GeSiP2 (space group R3m), gap: HSE06, wavelength: 589, thickness: 500 by r2SCAN with independent particles and HSE06's gap, where absorption reaches 1 per μm (remark: by direct transitions alone, 1.55 eV above the indirect gap) => photon energy at which absorption reaches 1 per μm 2.67 eV
DyLuS3 (space group R3), gap: HSE06, wavelength: 589, thickness: 500 by PBE with independent particles and HSE06's gap, where absorption reaches 1 per μm (remark: by direct transitions alone, 0.45 eV above the indirect gap) => photon energy at which absorption reaches 1 per μm 3.52 eV
ilmenite-type CoMnO3, gap: own, wavelength: 589, thickness: 500 by r2SCAN+U with independent particles and r2SCAN+U's gap, where absorption reaches 1 per μm (remark: by direct transitions alone, 0.03 eV above the indirect gap) => photon energy at which absorption reaches 1 per μm 1.54 eV
CdS3SeY2 (space group R-3m), gap: HSE06, wavelength: 589, thickness: 500 by r2SCAN+D4 with independent particles and HSE06's gap, where absorption reaches 1 per μm => photon energy at which absorption reaches 1 per μm 2.18 eV
chalcopyrite As2BeSi, gap: HSE06, wavelength: 589, thickness: 500 by r2SCAN+rVV10 with independent particles and HSE06's gap, where absorption reaches 1 per μm => photon energy at which absorption reaches 1 per μm 2.90 eV
KMnO4V (space group P321), gap: HSE06, wavelength: 589, thickness: 500 by r2SCAN+U with independent particles and HSE06's gap, where absorption reaches 1 per μm => photon energy at which absorption reaches 1 per μm 4.12 eV
Al2Te3 (space group Cc), gap: HSE06, wavelength: 589, thickness: 500 by r2SCAN+rVV10 with independent particles and HSE06's gap, where absorption reaches 1 per μm (remark: by direct transitions alone, 0.25 eV above the indirect gap) => photon energy at which absorption reaches 1 per μm 2.33 eV
S2SeZr (space group P2_1/m), gap: HSE06, wavelength: 589, thickness: 500 by r2SCAN+rVV10 with independent particles and HSE06's gap, where absorption reaches 1 per μm (remark: by direct transitions alone, 0.50 eV above the indirect gap) => photon energy at which absorption reaches 1 per μm 1.78 eV
BaSe (space group Cmcm), gap: G0W0, wavelength: 589, thickness: 500 by r2SCAN+rVV10 with independent particles and G0W0's gap, where absorption reaches 1 per μm => photon energy at which absorption reaches 1 per μm 3.40 eV
tetragonal AuCsI3 perovskite, gap: HSE06, wavelength: 589, thickness: 500 by r2SCAN+rVV10 with independent particles and HSE06's gap, where absorption reaches 1 per μm (remark: by direct transitions alone, 0.03 eV above the indirect gap) => photon energy at which absorption reaches 1 per μm 0.80 eV
ordered Ba0.5Sr0.5PSe3 (space group P2_1), gap: HSE06, wavelength: 589, thickness: 500 by r2SCAN+rVV10 with independent particles and HSE06's gap, where absorption reaches 1 per μm => photon energy at which absorption reaches 1 per μm 3.34 eV
Hf4La2O11 (space group Cm), gap: HSE06, wavelength: 589, thickness: 500 by r2SCAN with independent particles and HSE06's gap, where absorption reaches 1 per μm (remark: by direct transitions alone, 0.25 eV above the indirect gap) => photon energy at which absorption reaches 1 per μm 5.98 eV
BaF5Lu (space group P4/nbm), gap: HSE06, wavelength: 589, thickness: 500 by r2SCAN with independent particles and HSE06's gap, where absorption reaches 1 per μm (remark: 0.47 eV above the gap) => photon energy at which absorption reaches 1 per μm 9.16 eV
I3Lu2SbSe3 (space group Cm), gap: HSE06, wavelength: 589, thickness: 500 by r2SCAN with independent particles and HSE06's gap, where absorption reaches 1 per μm (remark: by direct transitions alone, 0.20 eV above the indirect gap) => photon energy at which absorption reaches 1 per μm 2.78 eV
AuCs2CuSe6 (space group C2), gap: HSE06, wavelength: 589, thickness: 500 by r2SCAN+rVV10 with independent particles and HSE06's gap, where absorption reaches 1 per μm (remark: by direct transitions alone, 0.27 eV above the indirect gap) => photon energy at which absorption reaches 1 per μm 1.62 eV
KZnP (space group P63/mmc), gap: HSE06, wavelength: 589, thickness: 500 by r2SCAN with independent particles and HSE06's gap, where absorption reaches 1 per μm => photon energy at which absorption reaches 1 per μm 1.72 eV
Ca5Fe3O8 (space group F222), gap: HSE06, wavelength: 589, thickness: 500 by r2SCAN+U with independent particles and HSE06's gap, where absorption reaches 1 per μm (remark: by direct transitions alone, 1.19 eV above the indirect gap) => photon energy at which absorption reaches 1 per μm 4.26 eV
ordered Rb0.5Li0.5LuS2 (space group R-3m), gap: HSE06, wavelength: 589, thickness: 500 by r2SCAN+rVV10 with independent particles and HSE06's gap, where absorption reaches 1 per μm (remark: by direct transitions alone, 0.97 eV above the indirect gap) => photon energy at which absorption reaches 1 per μm 4.08 eV
I7STa3 (space group P3m1), gap: HSE06, wavelength: 808, thickness: 500 by r2SCAN+rVV10 with independent particles and HSE06's gap, where absorption reaches 1 per μm => photon energy at which absorption reaches 1 per μm 1.34 eV
ordered Na0.4Li0.6BO2 (space group P2_1/c), gap: HSE06, wavelength: 589, thickness: 500 by r2SCAN with independent particles and HSE06's gap, where absorption reaches 1 per μm => photon energy at which absorption reaches 1 per μm 7.35 eV
Na2Pd4Pt3S8 (space group Immm), gap: HSE06, wavelength: 2000, thickness: 500 by r2SCAN+rVV10 with independent particles and HSE06's gap, where absorption reaches 1 per μm (remark: by direct transitions alone, 0.47 eV above the indirect gap) => photon energy at which absorption reaches 1 per μm 1.68 eV
AlSb (space group F-43m), gap: HSE06, wavelength: 589, thickness: 500 by r2SCAN+rVV10 with independent particles and HSE06's gap, where absorption reaches 1 per μm (remark: by direct transitions alone, 0.61 eV above the indirect gap) => photon energy at which absorption reaches 1 per μm 2.37 eV
Ca2H6Zn (space group Fm-3m), gap: HSE06, wavelength: 589, thickness: 500 by r2SCAN with independent particles and HSE06's gap, where absorption reaches 1 per μm => photon energy at which absorption reaches 1 per μm 2.48 eV
BeS2Zn (space group I-42d), gap: HSE06, wavelength: 589, thickness: 500 by r2SCAN with independent particles and HSE06's gap, where absorption reaches 1 per μm => photon energy at which absorption reaches 1 per μm 4.78 eV